Simulation summary

Within transition-state theory on optB88-vdW//r²SCAN+rVV10, the reaction O-H* + Hf(NMe2)4 → O-Hf(NMe2)3* + HNMe2 (Hf(NMe2)4 = tetrakis(dimethylamido)hafnium) at a full inhibitor layer of aniline (bound by aniline + OH* → C6H6N* + H2O; 2.7 per nm²), less one molecule per cell, on OH-terminated amorphous TiO2 (4.1 OH nm⁻²) (lateral cell area 1.46 nm², under 10 Pa of gas) (remark: not checked against measurements; one patch of a glass that a learned potential made; the separated products may be too high; with estimated vibrations) is found to have an Arrhenius activation energy for desorption of the gaseous product at 250 °C of 1.11 eV and a log10(k_des/s⁻¹) of the gaseous product at 250 °C of 7.3.
Within a collision-limit estimate on ωB97M(2)//PBE0-D3(BJ), the gas-phase reaction Ru(hfac)3 → Ru(hfac)2 + hfac (hfac: hexafluoroacetylacetonato) (remark: not checked against measurements) is found to have a log10 of an upper bound on the high-pressure rate constant in s⁻¹ at 200 °C of -17.8, a log10 of an upper bound on the high-pressure rate constant in s⁻¹ at 300 °C of -10.8 and a log10 of an upper bound on the high-pressure rate constant in s⁻¹ at 400 °C of -6.0.